First-principles data

At the r²SCAN+rVV10 level, a full inhibitor layer of trimethoxy(phenyl)silane (bound by SiPh(OMe)3 → SiC9H13O3* + ½ H2) on clean Mo(110) surface (1.54 nm² cell, 1.3 molecules per nm²) shows a work function of 2.98 eV.

According to rev-vdW-DF2, an adlayer of atomic I on Sc/Si-terminated ScSi(010) (axes c < a < b) (1.16 nm² cell) (remark: at best metastable in rev-vdW-DF2; a forced packing, past saturation; the program warned about an electronic state) has a work function of the adsorbate-covered surface at 7.7 per nm² of 5.51 eV and a Bader net charge per adsorbed species (mean) at 7.7/nm² of -0.49 e.

According to DFT-r2SCAN, a free-standing (110) slab, 1.13 nm thick, of MoSi2 (I4/mmm, #139) (5 atomic layers, with 5.6 O atoms/nm² adsorbed in an ordered layer on the top face) (remark: this method missed its lab check on elements' work functions) has a (Φ_top + Φ_bottom)/2 of 4.34 eV.

According to r²SCAN+rVV10, pseudomorphic Nb on bare θ-TaN(0001), ending in Ta (1 monolayer) (remark: the slab's magnetism may be an artefact) has a work function of 4.88 eV, a closest film–substrate contact to Ta, first film layer of 2.80 Å, an average Bader charge of the first-layer atoms of 0.00 e, a size of the outermost atomic layer's Hirshfeld spin moment, per atom of 0.00 μB and a surface-layer d-band centre with respect to the Fermi level of 0.91 eV.

At the r²SCAN+rVV10 level, an Rh(110) substrate with a pseudomorphic Pd coating (2 monolayers) (remark: the slab's magnetism may be an artefact) shows a work function of 4.80 eV, a closest film–substrate contact to Rh, first film layer of 2.71 Å, an average Bader charge of the first-layer atoms of -0.04 e, a size of the outermost atomic layer's Hirshfeld spin moment, per atom of 0.03 μB and a surface-layer d-band centre with respect to the Fermi level of -1.85 eV.

According to r²SCAN+rVV10, a full inhibitor layer of phenylphosphonic acid (bound by PhPO3H2 → PC6H6O3* + ½ H2) on clean W(110) surface (1.48 nm² cell, 2.0 molecules per nm²) has a work function of 3.54 eV.

At the rev-vdW-DF2 level, SiH(ads) on Ir(111) (1.03 nm² cell) shows a work function of the adsorbate-covered surface at 1.0 per nm² of 5.43 eV, a Bader net charge per adsorbed species (mean) at 1.0/nm² of 1.18 e, a work function of the adsorbate-covered surface at 3.9 per nm² of 4.67 eV, a Bader net charge per adsorbed species (mean) at 3.9/nm² of 1.16 e, a work function of the adsorbate-covered surface at 5.8 per nm² of 4.34 eV and a Bader net charge per adsorbed species (mean) at 5.8/nm² of 1.14 e.

According to DFT-PBEsol, a free-standing (100) slab, 1.76 nm thick, of Pt (Fm-3m, #225) (9 atomic layers) (remark: this method missed its lab check on elements' work functions) has a work function of 5.80 eV.

According to r²SCAN+rVV10, an Ti(0001) substrate with a pseudomorphic Cu coating (2 monolayers) (remark: the slab's magnetism may be an artefact) has a work function of 4.54 eV, a closest film–substrate contact to Ti, first film layer of 2.68 Å, a size of the outermost atomic layer's Hirshfeld spin moment, per atom of 0.00 μB and a surface-layer d-band centre with respect to the Fermi level of -2.11 eV.

At the rev-vdW-DF2 level, NH on CsCl-type RuSi(110) with mixed Ru/Si termination (0.97 nm² cell) (remark: lies above a mixture of thinner and denser layers in rev-vdW-DF2) shows a work function of the adsorbate-covered surface at 6.2 per nm² of 3.31 eV, a Bader net charge per adsorbed species (mean) at 6.2/nm² of -1.19 e, a work function of the adsorbate-covered surface at 8.2 per nm² of 2.58 eV and a Bader net charge per adsorbed species (mean) at 8.2/nm² of -1.23 e.

According to RPBE//r²SCAN+rVV10, Br adsorbed on clean TiN(100), coverage 8.4 nm⁻² (0.71 nm² cell) has a work function of 5.49 eV and a work function shift with respect to the unmodified surface of 2.85 eV.

According to rev-vdW-DF2, PF3(ads) on Co(0001) (0.85 nm² cell) (remark: at best metastable in rev-vdW-DF2; a forced packing, past saturation) has a work function of the adsorbate-covered surface at 7.1 per nm² of 5.73 eV and a Bader net charge per adsorbed species (mean) at 7.1/nm² of -0.11 e.

At the rev-vdW-DF2 level, PF3/IrSi(011), Si-terminated (axes b < a < c) (1.57 nm² cell) shows a work function of the adsorbate-covered surface at 0.6 per nm² of 5.04 eV, a Bader net charge per adsorbed species (mean) at 0.6/nm² of 0.02 e, a work function of the adsorbate-covered surface at 1.3 per nm² of 5.12 eV, a Bader net charge per adsorbed species (mean) at 1.3/nm² of 0.03 e, a work function of the adsorbate-covered surface at 1.9 per nm² of 5.18 eV and a Bader net charge per adsorbed species (mean) at 1.9/nm² of 0.03 e.

According to r²SCAN+rVV10, an Pt(100) substrate with a pseudomorphic Pd coating (2 monolayers) has a work function of 5.13 eV, a closest film–substrate contact to Pt, first film layer of 2.75 Å, an average Bader charge of the first-layer atoms of 0.10 e, a size of the outermost atomic layer's Hirshfeld spin moment, per atom of 0.22 μB and a surface-layer d-band centre with respect to the Fermi level of -1.74 eV.

According to DFT-r2SCAN, a free-standing (111) slab, 1.18 nm thick, of Al3Sc (Pm-3m, #221) (5 atomic layers, with 3.5 N atoms/nm² adsorbed in an ordered layer on the top face) (remark: this method missed its lab check on elements' work functions) has a (Φ_top + Φ_bottom)/2 of 4.58 eV.

According to RPBE on rescaled r²SCAN geometries, a free-standing 1.89 nm thick (110) film of RhAl (Pm-3m) (9 atomic layers) (remark: this method missed its lab check on elements' work functions) has a work function of 4.74 eV.

According to r²SCAN+rVV10, an W(100) substrate with a pseudomorphic Mo coating (1 monolayer) (remark: the slab's magnetism may be an artefact) has a work function of 3.89 eV, a closest film–substrate contact to W, first film layer of 2.63 Å, an average Bader charge of the first-layer atoms of -0.11 e, a size of the outermost atomic layer's Hirshfeld spin moment, per atom of 0.00 μB and a surface-layer d-band centre with respect to the Fermi level of 0.10 eV.

According to DFT-r2SCAN, a freestanding nanowire (growth direction [100], diameter 0.45 nm) of PtSi (Pnma, #62) (6 atoms per repeat, as Pt3Si3) (remark: this method missed its lab check on elements' work functions; partly reconstructed from the ideal cut; counted from a Fermi level inside its gap) has a work function of 4.61 eV.

According to rev-vdW-DF2, an adlayer of TaCp on N-terminated ε-TaN(10-11) (1.96 nm² cell) has a work function of the adsorbate-covered surface at 2.0 per nm² of 3.54 eV, a Bader net charge per adsorbed species (mean) at 2.0/nm² of 0.66 e, a work function of the adsorbate-covered surface at 2.6 per nm² of 3.62 eV, a Bader net charge per adsorbed species (mean) at 2.6/nm² of 0.65 e, a work function of the adsorbate-covered surface at 3.1 per nm² of 3.67 eV and a Bader net charge per adsorbed species (mean) at 3.1/nm² of 0.65 e.

According to rev-vdW-DF2//r²SCAN+rVV10, N-covered Cu(100) at a coverage of 1.0 N atoms/nm², starting from the clean surface (1.01 nm² cell) (remark: r2SCAN+rVV10 missed its lab check on level shifts) has a work function of 4.85 eV and a work function shift with respect to the unmodified surface of 0.09 eV.

According to r²SCAN+rVV10, an Au(111) substrate with a pseudomorphic V coating (3 monolayers) has a work function of 3.75 eV, a closest film–substrate contact to Au, first film layer of 2.72 Å, an average Bader charge of the first-layer atoms of 0.47 e, a size of the outermost atomic layer's Hirshfeld spin moment, per atom of 2.28 μB and a surface-layer d-band centre with respect to the Fermi level of 0.73 eV.

At the r²SCAN+rVV10 level, a coherently strained W film on bare TiN(100) (1 monolayer) shows a work function of 4.84 eV, a closest film–substrate contact to N, first film layer of 2.00 Å, an average Bader charge of the first-layer atoms of 0.09 e, a size of the outermost atomic layer's Hirshfeld spin moment, per atom of 0.00 μB and a surface-layer d-band centre with respect to the Fermi level of 0.02 eV.

At the PBEsol on rescaled r²SCAN geometries level, a free-standing (100) slab, 1.04 nm thick, of RuAl (Pm-3m, #221) (7 atomic layers, both faces Al-terminated, with 5.6 O atoms/nm² adsorbed in an ordered layer on the top face) (remark: this method missed its lab check on elements' work functions) shows a (Φ_top + Φ_bottom)/2 of 3.89 eV.

According to PBEsol on rescaled r²SCAN geometries, a free-standing 3.11 nm thick (110) film of CuAl2 (I4/mcm) (29 atomic layers, both faces Al-terminated and cut 1.35 Å above the next Al layer) (remark: this method missed its lab check on elements' work functions) has a work function of 4.45 eV.